Simulation summary

(001) Ag2Mg surface in Immm, orthorhombic, d_slab = 13.3 Å by PBE+SOC => work function 3.9 eV
(001) tetragonal tungsten disilicide surface in I4/mmm, tetragonal, d_slab = 15.6 Å by DFT-PBE => work function 4.5 eV [lab value: WSi2 (I4/mmm): work function = 4.7 eV (approximate mid-value of reported values)]